Simulation summary

With HSE, we obtain for tetragonal Ba4Ca2HfO8 [I4/mmm] a volume per atom of 19 Å^3/atom. With GGA-PBEsol, we obtain for Be2PN3 [Cmc21] (+0.75% uniaxial strain along [001]) a volume per atom of 8 Å^3/atom. Calculations on trigonal ScAgS2 [P-3m1] with DFT-LDA yield a reciprocal of the direction-averaged inverse hole effective mass of 0.297 mₑ, a G_H of 28.51 GPa, an aggregate Young's modulus Y (VRH) of 77.80 GPa, a second-order elastic constant C11 of 147.4 GPa and a second-order elastic constant C12 of 65.63 GPa. With optB88-vdW, we obtain for rhombohedral RbAu3Si [R3m] (+1% biaxial strain in the (11-20) plane) a volume per atom of 24 Å^3/atom. With optB88-vdW, we obtain for rhombohedral Nb3MoS8 [R3m] (-1.5% biaxial strain in the (0001) plane) an electronic DOS in a window of about ±0.4 eV centered on the Fermi energy of 0.647 states/eV per atom. With GGA-PBEsol, we obtain for Ga3In2Bi5 [I-4m2] (+1.6% biaxial strain in the (100) plane) a wavenumber of the lowest-lying optical phonon at the Brillouin zone centre (negative if imaginary) of 24.33 cm⁻¹. With SCAN, we obtain for tetragonal SrMn2C2 [I4/mmm] a net magnetic moment μ of 0.8 μB/atom. Calculations on cubic CuBC4N4 [P-43m] (-1.2% biaxial strain in the (111) plane) with N12 yield a strain energy E_s of 0.797 meV/atom and an average of the two in-plane principal stresses (tension taken as positive) of -0.655 GPa. With GGA-PBEsol, we obtain for orthorhombic Cs2PdSe2 [Immm] (remark: without LO-TO splitting) a highest Γ-point phonon frequency of 233 cm⁻¹. With GGA-PBEsol, we obtain for HfTi2Au [P4/mmm] a wavenumber of the lowest-lying optical phonon at the Brillouin zone centre (negative if imaginary) of 79.64 cm⁻¹. With PBEsol+SOC, we obtain for rhombohedral VS2 [R-3m] (-0.8% biaxial strain in the (0001) plane) a theoretical band-gap energy of 0.0 eV. Calculations on monoclinic Sr4Zn2SbAsBi2 [Cm] with optB88-vdW (remark: doubtful: it includes the strain energy of another functional's geometry) yield a Sr2ZnAsBi–Sr2ZnSbBi mixing energy (Cmc21 endmembers as reference) of 3.910 meV/atom.